At the BEEF-vdW level, Hf3ZrIn2C2 (P3m1) shows a near-Fermi-level density of states (DOS, window half-width ≈ 0.4 eV) of 0.305 states/eV per atom. At the DFT-LDA level, RhMnNi2Se8 (C2/m) (at 4 GPa) (remark: not the ground state) shows a near-Fermi-level density of states (DOS, window half-width ≈ 0.4 eV) of 0.484 states/eV per atom, a spin polarisation near the Fermi level of -15.06 % and a highest spin magnetic moment among all atomic sites of 2.552 μ_B. According to rev-vdW-DF2, ZrSn3S7Te (P3m1) (under uniaxial strain of -0.8% in the [1-100] direction) has a near-Fermi-level density of states (DOS, window half-width ≈ 0.4 eV) of 0.220 states/eV per atom, a strain energy of 0.430 meV atom⁻¹ and a uniaxial stress σ (positive in tension) of -0.737 GPa. At the SCAN level, Mn2B (Fddd) (+3.6% [001]/[100] shear strain) shows a near-Fermi-level density of states (DOS, window half-width ≈ 0.4 eV) of 0.911 states/eV per atom.